Simulation summary

gas-phase reaction AuCl(NH3) → AuCl + NH3 by PBE0-D3(BJ) -> initial-state Au-N bond length for the ligand that is lost 2.073 Å, Wiberg-Mayer bond order to the leaving group (total) 0.39, k_rel (relaxed force constant) of the bond undergoing dissociation 192 N/m, QTAIM charge of the leaving ligand in the reactant 0.23 e, vertical electronic dissociation energy (unrelaxed fragments) 198 kJ mol⁻¹